First-principles data

At the MACE-MPA-0 (machine-learned potential) level, a neutral Ba monovacancy in barium titanate (BaTiO3) (Amm2, no. 38) (30-atom supercell, referenced to the pure elements) shows a ΔEf of 8.36 eV. According to DFT (PBEsol), a neutral Ni antisite on the Co site in CoNiSi4 (P4/mmm, no. 123) (24-atom supercell, referenced to the pure elements) has a ΔEf of 0.44 eV.